* In2NaI3 (Immm): GGA-PBEsol lowest zone-center optical phonon frequency (negative if imaginary) 18.07 cm⁻¹
* (010)-oriented IrCaO4 surface (P21/c), 5.1 Å film: HSE06 theoretical band gap 1.46 eV
* (100)-oriented Al4CoGd2Ge2 surface (I4/mmm), 4.1 Å film: r²SCAN near-Fermi-level density of states (DOS, window half-width ≈ 0.2 eV) 0.570 states/eV per atom, spin polarisation near the Fermi level -11.64 %, largest on-site spin moment 6.949 μB
* BiAgCuO4 (P-1): r²SCAN magnetic moment per atom 0.12 μ_B/atom
* CrTiC (P-62m): BLYP near-Fermi-level density of states (DOS, window half-width ≈ 0.4 eV) 0.649 states/eV per atom, spin polarisation near the Fermi level -29.59 %, largest on-site spin moment 1.035 μB
* (10-10)-oriented Al5Mn surface (P6322), 12.4 Å film: LDA (remark: doubtful: it includes the strain energy of another functional's geometry) E_surf 1.70 J m-2
* alpha-copper indium diselenide: r2SCAN+D3(BJ) formation enthalpy -0.53 eV per atom; vs experiment: formation enthalpy = -200 kJ/mol
* InPtSr (P-62m): LDA near-Fermi-level density of states (DOS, window half-width ≈ 0.2 eV) 0.554 states/eV per atom